First-principles data

orthorhombic Li$_3$FeF$_6$ | r2SCAN+U and HSE06 (remark: signs depend on the cell's orientation) | piezoelectric stress coefficient e$_{15}$: 0.02 C/m² | piezoelectric stress coefficient e$_{24}$: -0.18 C/m² | piezoelectric stress coefficient e$_{31}$: -0.08 C/m² | piezoelectric stress coefficient e$_{32}$: -0.12 C/m² | piezoelectric stress coefficient e$_{33}$: -0.03 C/m²
half-Heusler DyNiBi | r2SCAN meta-GGA (remark: signs depend on the cell's orientation) | piezoelectric stress coefficient e$_{14}$: 0.20 C/m²